- F|Si2|H at +0.5% strain with 17×10¹² electrons per cm²: VASP (PBE, rigid bands) ΔEg (Stark) 20 meV
- Br|Ge2|H at −2.2% strain with 15×10¹² electrons per cm²: our DFT code (LDA, rigid bands) ΔEg (Stark) 26 meV
- H|Ge5|F at −0.5% strain with 6×10¹² holes per cm²: Quantum ESPRESSO (PBE, charged gate) ΔEg (Stark) -95 meV
- CN|Si3|H at −2.6% strain with 12×10¹² electrons per cm²: our DFT code (LDA, charged gate) ΔEg (Stark) -1 meV, capacitive equivalent thickness 1.73 nm
- Br|Ge2|CH3 at −2.5% strain with 22×10¹² electrons per cm²: our DFT code (LDA, rigid bands) ΔEg (Stark) 18 meV, V_gate 1.48 V, capacitive equivalent thickness 1.50 nm
- H|Ge1Si2|H at +1.5% strain with 12.5×10¹² electrons per cm²: our DFT code (LDA, rigid bands) ΔEg (Stark) 68 meV, V_gate 1.43 V, capacitive equivalent thickness 1.71 nm
- Br|Si1Ge3Si1|H at +2.1% strain with 4×10¹² holes per cm²: our DFT code (LDA, rigid bands) ΔEg (Stark) -8 meV, V_gate -1.06 V, capacitive equivalent thickness 1.70 nm
- H|Si2|H at +2.1% strain with 4×10¹² holes per cm²: our DFT code (LDA, charged gate) ΔEg (Stark) -5 meV, capacitive equivalent thickness 1.83 nm
- H|Ge1Si2|CH3 at −1.5% strain with 17×10¹² holes per cm²: Quantum ESPRESSO (PBE, charged gate) ΔEg (Stark) 89 meV, capacitive equivalent thickness 1.67 nm
- Br|Ge1Si1|CH3 at −1.5% strain with 24×10¹² electrons per cm²: our DFT code (LDA, rigid bands) ΔEg (Stark) 64 meV, V_gate 1.31 V, capacitive equivalent thickness 1.39 nm
- H|Si1Ge1|CN at −1.5% strain with 20×10¹² electrons per cm²: VASP (PBE, rigid bands) ΔEg (Stark) -78 meV, capacitive equivalent thickness 1.66 nm
- CN|Ge2Si1|H at −0.48% strain with 6×10¹² holes per cm²: VASP (PBE, rigid bands) ΔEg (Stark) 71 meV, V_gate -4.54 V, capacitive equivalent thickness 1.87 nm
- CN/Si4/CH3 under 2.5% compressive strain at an electron density of 1.2×10¹³ cm⁻²: VASP (PBE, rigid bands) ΔEg (Stark) -37 meV, V_gate -2.34 V, capacitive equivalent thickness 1.81 nm
- H–Ge4–H film carrying 4.5×10¹² extra electrons per square centimeter: r²SCAN ΔEg (Stark) -35 meV, V_gate 1.23 V, capacitive equivalent thickness 2.24 nm
- Cl|Si1Ge2Si2|F at +2% strain with 3.7×10¹² electrons per cm²: Quantum ESPRESSO (PBE, charged gate) ΔEg (Stark) -27 meV, V_gate -0.0811 V, capacitive equivalent thickness 1.88 nm
- H–Si1Ge3–H layer under 1.7% compression with an areal electron density of 1.5×10¹³ per square centimeter: our DFT code (LDA, rigid bands) ΔEg (Stark) -69 meV
- Cl|Si2|H at +2% strain with 20×10¹² electrons per cm²: VASP (PBE, rigid bands) ΔEg (Stark) 21 meV
- H|Ge1Si1|H at −3% strain with 21×10¹² holes per cm²: VASP (PBE, rigid bands) ΔEg (Stark) 62 meV, V_gate -1.13 V, capacitive equivalent thickness 1.67 nm
- H|Si2Ge1|CN at +2% strain with 20×10¹² electrons per cm²: VASP (PBE, rigid bands) ΔEg (Stark) -107 meV, capacitive equivalent thickness 1.72 nm
- H|Si3|Cl at −2.5% strain with 13×10¹² electrons per cm²: r²SCAN ΔEg (Stark) -47 meV, V_gate 2.14 V, capacitive equivalent thickness 1.70 nm
- Br|Ge2Si2|CN at +1.5% strain with 8×10¹² electrons per cm²: our DFT code (LDA, rigid bands) ΔEg (Stark) 65 meV, V_gate -0.280 V, capacitive equivalent thickness 1.53 nm
- Br–Si3–H structure stretched by 1.5% at a 2D electron density of 16×10¹² cm⁻²: r²SCAN ΔEg (Stark) 33 meV, capacitive equivalent thickness 1.45 nm
- Cl|Si3|H at −1.5% strain with 8×10¹² holes per cm²: our DFT code (LDA, rigid bands) ΔEg (Stark) 18 meV
- H|Si4|Cl at +0.5% strain with 17×10¹² electrons per cm²: VASP (PBE, rigid bands) ΔEg (Stark) -77 meV